Simulation summary

Calculations on PbBiFeS4 in Imm2 with r²SCAN linear response yield a magnon bandwidth from linear-response theory of 145 meV, a Curie-Weiss temperature from linear response of -1134 K and a magnon velocity from linear response of 63.8 km s⁻¹.
Calculations on Ca2CuO3 in Pmmm with r²SCAN linear response yield a magnon bandwidth from linear-response theory of 473 meV.
Calculations on CdCuO₂ in Pmma with r²SCAN linear response yield a magnon bandwidth from linear-response theory of 360 meV, a Curie-Weiss temperature from linear response of -281 K and a magnon velocity from linear response of 209.5 km s⁻¹.
With r²SCAN linear response, we obtain for PdCoK₂F₆ in P4/m a magnon bandwidth from linear-response theory of 245 meV, a Curie-Weiss temperature from linear response of -467 K and a magnon velocity from linear response of 42.7 km s⁻¹.
Calculations on V₂Na₂As₂O in I4/mmm with r²SCAN linear response yield a magnon bandwidth from linear-response theory of 394 meV, a Curie-Weiss temperature from linear response of -575 K and a magnon velocity from linear response of 82.1 km s⁻¹.
With r²SCAN linear response, we obtain for Ba2CrOsO6 in P-6m2 a magnon bandwidth from linear-response theory of 244 meV, a Curie-Weiss temperature from linear response of -960 K and a magnon velocity from linear response of 67.1 km s⁻¹.
Calculations on RuCsF₃ in P4/mmm with r²SCAN linear response yield a magnon bandwidth from linear-response theory of 93 meV, a Curie-Weiss temperature from linear response of -618 K and a magnon velocity from linear response of 41.0 km s⁻¹.
With r²SCAN linear response, we obtain for ReLi₂O₃ in C2/m a magnon bandwidth from linear-response theory of 537 meV, a Curie-Weiss temperature from linear response of -1235 K and a magnon velocity from linear response of 257.8 km s⁻¹.
With r²SCAN linear response, we obtain for VSrH₂O in I4/mcm a magnon bandwidth from linear-response theory of 159 meV, a Curie-Weiss temperature from linear response of -765 K and a magnon velocity from linear response of 70.5 km s⁻¹.
With r²SCAN linear response, we obtain for KAgCO₃F in Ima2 a magnon bandwidth from linear-response theory of 194 meV, a Curie-Weiss temperature from linear response of -181 K and a magnon velocity from linear response of 126.5 km s⁻¹.
Calculations on Cr₂O₃F in P1 (transition: Curie) with r²SCAN linear response yield a magnon bandwidth from linear-response theory of 229 meV.
Calculations on CsIrP₂O₈ in C2/m with r²SCAN linear response yield a magnon bandwidth from linear-response theory of 73 meV, a Curie-Weiss temperature from linear response of -251 K and a magnon velocity from linear response of 51.9 km s⁻¹.
With r²SCAN linear response, we obtain for CoCuLaSrO₅ in P4mm a magnon bandwidth from linear-response theory of 510 meV, a Curie-Weiss temperature from linear response of -948 K and a magnon velocity from linear response of 66.4 km s⁻¹.
Calculations on Pd₃Ni₂Rb₅F₁₅ in P4/mmm with r²SCAN linear response yield a magnon bandwidth from linear-response theory of 383 meV, a Curie-Weiss temperature from linear response of -687 K, a magnon velocity from linear response of 75.0 km s⁻¹ and a linear-response MFA antiferromagnetic transition temperature T_N of 1030 K.
With r²SCAN linear response, we obtain for Os₂PbLi₂O₇ in I4/mmm a magnon bandwidth from linear-response theory of 242 meV, a Curie-Weiss temperature from linear response of -882 K and a magnon velocity from linear response of 100.1 km s⁻¹.
Calculations on SrCu2O3 in Cmmm with r²SCAN linear response yield a magnon bandwidth from linear-response theory of 427 meV, a Curie-Weiss temperature from linear response of -305 K and a magnon velocity from linear response of 224.5 km s⁻¹.